According to r2SCAN on HSE06 geometries, the carbon-hydrogen pair (C_O–H_i) in β-Ga2O3 [C2/m] (charge 0, spin 1/2, on the O site with 3 Ga at a mean 1.91 Å, about Cs symmetry, nucleus: Ga with 4 O at 1.83 to 1.87 Å, 3.51 Å from the atom with the most spin, mean of 2 alike) (remark: this charge is never the stable one; the sign means little, as η is near 1) has an e²qQ/h for ⁶⁹Ga of 13.3 MHz.

At the r2SCAN meta-GGA level, wurtzite ZnO with Mg on 16.7% of the cation sites ((0001) film at -2% biaxial strain, one quasi-random Zn40Mg8O48 cell) (remark: not checked against measurements) shows a clamped static relative permittivity perpendicular to the c axis of 7.74 and a static dielectric tensor component ε33 at fixed strain of 8.46.

At the r2SCAN+rVV10 level, the reaction [C2H3O2]* + Hf(NO3)4 → NO3* + [C2H3O2]Hf(NO3)3 at a full inhibitor layer of acetic acid (bound by AcOH + OH* → C2H3O2* + H2O; 3.4 per nm²), less one molecule per cell, on amorphous SiO2 with 4.1 OH per nm² (1.45 nm² cell) (remark: not checked against measurements; one patch of a glass that a learned potential made; the slab has a lower form) shows an energy of the transition state with respect to the separated reactants of 0.53 eV, a reaction barrier from the adsorbed state of 2.02 eV, a ΔE_rxn (separated reactants → adsorbed products) of -0.53 eV and a ΔEr for non-interacting reactants going to non-interacting products of 0.08 eV.

At the HSE06 hybrid DFT level, H_i near the interface of Al0.5Ga0.5N grown pseudomorphically on GaN(0001) (5.3 Å into the GaN from interface 1, the Ga face, (0001), of GaN against Al0.5Ga0.5N, bonded to 1 N at charge +1, bonded to 3 Ga at charge -1, Fermi level at the VBM of GaN, against H2 molecules) (remark: one site in one model; not checked against measurements) shows an E^f (q = +1) of -0.77 eV, an E^f (q = 0) of 3.02 eV and an E^f (q = -1) of 5.04 eV.